{"formula": "CaMgGe2Al", "sg": "I-4m2", "xc": "r2SCAN", "resistivity ρ at 300 K [uOhm cm]": 44.4}
{"formula": "Sc2GaN3", "sg": "Immm", "case": "+1.2% biaxial strain in the (001) plane", "xc": "PBEsol", "E_strain [meV atom⁻¹]": 4.159, "mean in-plane stress σ∥ (positive = tensile) [GPa]": 5.472}
{"formula": "ScZn2Ga", "sg": "P4/mmm", "xc": "PET-OMat-S (machine-learned potential)", "heat of formation [eV atom⁻¹]": -0.38}
{"formula": "Zn4SeTe3", "sg": "Pmm2", "xc": "N12", "remark": "doubtful", "mean clamped-ion dielectric constant": 8.357, "direction-averaged n(0)": 2.891}
{"formula": "Al3NiPt4", "sg": "I4/mmm", "xc": "EAM (force field)", "remark": "doubtful: it relaxed to a cell whose proportions differ from the given one's by over 8%", "bulk modulus [GPa]": 206}
{"formula": "BaZrSe3", "sg": "Cmmm", "case": "with the lattice vectors of BaZrS3", "xc": "MACE-MPA-0 (machine-learned potential)", "lowest optical phonon frequency at Γ (imaginary shown as negative) [cm^-1]": 14.61}
{"formula": "BeMg4Se3Te2", "sg": "Imm2", "xc": "PBEsol", "lowest optical phonon frequency at Γ (imaginary shown as negative) [cm^-1]": 32.89, "mean clamped-ion dielectric constant": 5.520, "direction-averaged n(0)": 2.349}
{"formula": "CuAuSn", "sg": "I4/mmm", "case": "under biaxial strain of +1% in the (001) plane", "xc": "PET-OMAD-S (machine-learned potential)", "atomic volume [Å3/atom]": 17.9}
{"formula": "AgCN", "sg": "P6mm", "xc": "optB88-vdW", "remark": "doubtful: it relaxed to a cell whose proportions differ from the given one's by over 8%", "stiffness matrix element C44 [GPa]": -0.62}
{"formula": "ErInCu4", "sg": "F-43m", "case": "with the lattice vectors of ErAuCu4", "xc": "mBEEF", "magnetization M [μ_B/atom]": 0.49}
{"formula": "TiTaNbIr", "sg": "F-43m", "case": "-1.5% biaxial strain in the (001) plane", "xc": "PET-MAD-S 1.6 (machine-learned potential)", "E_strain [meV atom⁻¹]": 6.982, "mean in-plane stress σ∥ (positive = tensile) [GPa]": -4.671}
{"formula": "RuSF", "sg": "P3m1", "xc": "r2SCAN+SOC", "magnetization M [μ_B/atom]": 0.28}
{"formula": "SrCaSb", "sg": "I4/mmm", "case": "pressure: 4 GPa", "xc": "r2SCANh", "remark": "doubtful", "computed smallest direct gap [eV]": 0.622}
{"formula": "VAg3", "sg": "Pm-3m", "xc": "MS1", "computed bandgap [eV]": 0.00}
{"formula": "CaZrN2", "sg": "R-3m", "case": "pressure: 1.5 GPa", "xc": "HSE06", "computed smallest direct gap [eV]": 2.140}
{"formula": "Hg4CdSe2Te3", "sg": "Imm2", "case": "+0.5% biaxial strain in the (010) plane", "xc": "PBEsol", "atomic volume [Å3/atom]": 32.2}